Calculated properties

[harmonic transition-state theory on RPBE//rev-vdW-DF2] Al(CH₃)₂Br* → Al(CH₃)₂* + Br* on Mo(321) (remark: the barrier may be too low, as DFT didn't follow the whole path): base-10 logarithm of the forward reaction rate constant in s⁻¹ at 200 °C = 11.2, base-10 logarithm of the forward reaction rate constant in s⁻¹ at 300 °C = 11.5, base-10 logarithm of the forward reaction rate constant in s⁻¹ at 400 °C = 11.6, base-10 logarithm of the per-site reverse rate constant in s⁻¹ at 300 °C and unit coverages = 2.0, reactive sticking coefficient at 300 °C (log10) = 0.0
[harmonic transition-state theory on r2SCAN+rVV10//rev-vdW-DF2] bond scission in cyclo[C(C(C)(CH₃))CHCHC(CH₂)CHCH]* that forms cyclo[C(C(C)(CH₃))CHCC(CH₂)CHCH]* and an adatom of H on Ru(0001) (remark: the same calculation in rev-vdW-DF2 missed its lab check on barriers): base-10 logarithm of the forward reaction rate constant in s⁻¹ at 200 °C = 5.3, base-10 logarithm of the forward reaction rate constant in s⁻¹ at 300 °C = 6.7, base-10 logarithm of the forward reaction rate constant in s⁻¹ at 400 °C = 7.7, base-10 logarithm of the per-site reverse rate constant in s⁻¹ at 300 °C and unit coverages = 7.7
[harmonic transition-state theory on rev-vdW-DF2] surface reaction SiClF* → SiCl* + F* on the Si-terminated PtSi(011) surface (axes b < a < c) (remark: this method missed its lab check on barriers): base-10 logarithm of the forward reaction rate constant in s⁻¹ at 200 °C = 6.0, base-10 logarithm of the forward reaction rate constant in s⁻¹ at 300 °C = 7.1, base-10 logarithm of the forward reaction rate constant in s⁻¹ at 400 °C = 7.9, base-10 logarithm of the per-site reverse rate constant in s⁻¹ at 300 °C and unit coverages = 3.6
[harmonic transition-state theory on RPBE//rev-vdW-DF2] the reaction MoOCl3* → MoOCl2* + Cl* on Mo/Si-terminated tetragonal MoSi2(110): base-10 logarithm of the forward reaction rate constant in s⁻¹ at 200 °C = 10.0, base-10 logarithm of the forward reaction rate constant in s⁻¹ at 300 °C = 10.5, base-10 logarithm of the forward reaction rate constant in s⁻¹ at 400 °C = 10.9, base-10 logarithm of the per-site reverse rate constant in s⁻¹ at 300 °C and unit coverages = 11.9, reactive sticking coefficient at 300 °C (log10) = 0.0